Calculated properties

Si monovacancy near the interface between Si4O5N2 and Si(001), 0.6 Å into the Si from interface 2, at a site bonded to 2 O + 2 Si
functional: r2SCAN
remark: one site in one model; shallow levels aren't counted; includes a wider rearrangement of the stack
stable defect charge state q from VBM to CBM of Si: 0.00 e

Pt on Si's site with added H near the interface of Si3N4 on Si(001), 3.9 Å into the Si from interface 1
functional: HSE06
remark: one site in one model; this method missed its lab check
Fermi contact coupling of 195Pt at the atom carrying the most spin, charge state -2: -61.5 MHz

gallium zinc oxide (amorphous, 1 Ga per 5 Zn), Zn atom (neighbours O at 1.89, 1.92, 1.97 and 2.03 Å; nearest metal Zn at 2.81 Å), defect-free, quenched sample 3
functional: LAK ΔSCF on r²SCAN geometries
remark: not checked against measurements; a learned potential made the glass
Zn 2p BE shift vs. mean Zn BE of the defect-free film: -0.70 eV

α-quartz SiO2(0001) with 9.7 geminal silanols per nm², etch step (*O)2SiF2 + HF(g) + NH3(g) → (*O)SiF3 + *OH + NH3(g) (HF breaking the Si-O back bond, with NH3 as the proton's relay), 1.44 nm² cell
functional: r²SCAN+rVV10
remark: the saddle covers only a later part of the step
TS Bader partial charge on the reacting O atom: -1.55 e
TS Bader partial charge on the reacting Si atom: 3.38 e
TS Bader partial charge on the reacting F atom: -0.87 e
TS Bader partial charge on the reacting N atom: -1.10 e

the gas-phase dissociative ionization e⁻ + FeI(CO)3 → FeI(CO)2⁺ + CO + 2 e⁻
functional: CCSD(T)//ωB97X-D3(BJ)
remark: not checked against measurements; a large triples correction; a ground state's spin is unsure
minimum energy thermochemically required for the reaction at 0 K: 8.81 eV

clean Cu(111), surface Cu atom (bonded to 9 Cu, and to Sn of the adsorbate; 0.2 Å below the adsorbate-free surface's top heavy atom) beside intact adsorbed Sn(OMe)4, coverage 1.14 per nm²
functional: r²SCAN on r²SCAN+rVV10 geometries
remark: partly dissociated, with a bond stretched by over 18%
ground-state q_Bader(Cu): -0.14 e
Cu Bader charge (core-hole state, incl. hole charge): 0.36 e

the reaction RhO(chd)* → RhO* + chd* on Rh(100), chd: 1,3-cyclohexadiene
functional: RPBE//rev-vdW-DF2
activation energy (Ea) relative to the adsorbed reactant state: 0.59 eV

amorphous In-Ga-Zn oxide (In:Ga:Zn = 1:4:1), O atom (neighbours Ga at 1.88 Å (which has 5 O), Zn at 1.95 Å (4 O), Zn at 2.00 Å (4 O), In at 2.42 Å (6 O)), defect-free, quenched sample 3
functional: LAK ΔSCF on r²SCAN geometries
remark: not checked against measurements; a learned potential made the glass
O 1s BE shift vs. mean O BE of the defect-free film: -0.54 eV

homogeneous gas reaction in which RuOF4 and SiH2Cl2 swap ligands to yield RuOClF3 and SiH2ClF
functional: r²SCAN-D4 on a saddle from the learned potential OrbMol-v2
remark: not checked against measurements; DFT didn't confirm this saddle
TS electronic energy relative to the isolated reactants (singlet surface, step 1 of 2): 7.8 kJ/mol

m-HfO2, S_{O}–V_{O}, charge -1, spin 1/2, on the O site with 3 Hf at a mean 2.08 Å and the O site with 3 Hf at a mean 2.08 Å, about C1 symmetry, nucleus: O with 4 Hf at 2.14 to 2.26 Å, 2.14 Å from the atom with the most spin
functional: HSE06
remark: this charge is never the stable one
isotropic hyperfine parameter a for ¹⁷O: -2.37 MHz
anisotropic part b of the ¹⁷O hyperfine interaction (A∥ = a_iso + 2b): -6.22 MHz
∫(ρ↑ − ρ↓) dV over the atom's Voronoi cell: 0.074 electrons
atomic p spin population ρp (PAW sphere): 0.017 electrons

aqueous cleavage of the Si-N bond of SiF3-N(SiH3)2 (a cluster model of silicon nitride) by H2O2 with its O-O bond intact, 3 further explicit waters, etchant at 1 mol/L, associative path
functional: B3LYP-D4/C-PCM
remark: this method missed its lab check; ωB97M-V's Si-N barriers are far below those from measured etch rates
free energy rise between the two structures that determine the ωB97M-V barrier (25 °C): 58.7 kJ/mol

the gas-phase ligand exchange Sn(N(CH3)2)4 + Al(CH3)3 → Sn(N(CH3)2)3(CH3) + Al(N(CH3)2)(CH3)2
functional: ωB97X-D3(BJ)
ΔS‡(298 K, 1 bar) relative to separated reactants on the singlet surface: -212.9 J/(mol K)
ΔZPE‡ (singlet, relative to separated reactants): 13.0 kJ/mol